formula	space group	case	theory	remark	result
amorphous InGaZnO4 with 6.9 OH per nm²	-	band of the antisymmetric deformation of CH3 bonded to C (6 modes per cell) at the reacting site before the step O-H* + O-SiH2(NHtBu)* → (O)2SiH2* + tBuNH2 (earlier: SiH2(NHtBu)2 binds at O-H and loses NHtBu as tBuNH2), 1.2 nm² cell	rev-vdW-DF2	such values missed their lab check in r2SCAN+rVV10; one small patch, and a learned potential made the glass	harmonic wavenumber (intensity-weighted mean) 1448 cm-1
alpha-alumina	R-3c	defect pair of oxygen-site nitrogen and oxygen-site nitrogen, charge +1, C1 symmetry, local vibrational mode: the only one, mainly a stretch of N-N	RPBE at r²SCAN's lattice	its lab check passed, but had no case like this	harmonic wavenumber 956 cm-1